{"compound": "Rh₄Ga₃Ge", "space_group": "P4/mmm, no. 123", "method": "r2SCAN meta-GGA", "ε′(633 nm)": 2.1, "imaginary part of the dielectric function at 633 nm": 17}
{"compound": "LaAl₅", "space_group": "P6/mmm, no. 191", "method": "r2SCAN meta-GGA", "ε′(633 nm)": -14, "imaginary part of the dielectric function at 633 nm": 26}
{"compound": "TiIrPdCu", "space_group": "F4̄3m, no. 216", "method": "r2SCAN meta-GGA", "ε′(633 nm)": 2.8, "imaginary part of the dielectric function at 633 nm": 21}
{"compound": "Rh₇SnBi₂Te₂", "space_group": "C2/m, no. 12", "method": "r2SCAN meta-GGA", "ε′(633 nm)": -7.0, "imaginary part of the dielectric function at 633 nm": 28}
{"compound": "Y₄ZnSeS₂", "space_group": "P2/m, no. 10", "method": "r2SCAN meta-GGA", "ε′(633 nm)": -2.5, "imaginary part of the dielectric function at 633 nm": 10}
{"compound": "BiPt₂Se₃", "space_group": "P3̄m1, no. 164", "method": "r2SCAN+rVV10", "ε′(633 nm)": -1.1, "imaginary part of the dielectric function at 633 nm": 17}
{"compound": "BaPt₂Ge₂", "space_group": "C2/c, no. 15", "method": "r2SCAN meta-GGA", "ε′(633 nm)": 0.23, "imaginary part of the dielectric function at 633 nm": 14}
{"compound": "Zn12InAl6", "space_group": "R-3m", "method": "r2SCAN meta-GGA", "ε′(633 nm)": -40, "imaginary part of the dielectric function at 633 nm": 27}